Formula  Space group  Case  Functional  Remark  Result
tetragonal K₃NaO₂  P4̄m2, no. 115  -  r2SCAN  -  V/N 19.8 Å^3/atom
rhombohedral Na₂Li₂BaP₂  R3̄m, no. 166  -  r2SCAN+D3(BJ)-ATM  without LO-TO splitting  maximum zone-center phonon frequency (no LO-TO splitting) 363 cm^-1
rhombohedral MgSc₂SnO₆  R3, no. 146  at 12 gigapascals  r2SCAN  -  ε(0) 12.2
Pb5Hg2S6Se  Imm2  -  GW (G0W0@r2SCAN)  -  calculated bandgap 0.95 eV
monoclinic Nb₉Fe₂Ru  C2/m, no. 12  under biaxial strain of +2% in the (001) plane, other dimensions fixed  HSE06  -  calculated bandgap 0.00 eV
tetragonal Zr₂AgGa  P4/mmm, no. 123  -  r2SCAN  without LO-TO splitting  maximum zone-center phonon frequency (no LO-TO splitting) 214 cm^-1
tetragonal Ga₂Te₅  I4/m, no. 87  uniaxially strained by -2.4% along [001]  r2SCAN  -  energy relative to the unstrained structure 3.572 meV atom⁻¹; uniaxial stress (tension positive) -1.439 GPa
tetragonal Y₂NiIn  P4/mmm, no. 123  -  MACE-MPA-0 (machine-learned potential)  -  bulk modulus B_0 64 GPa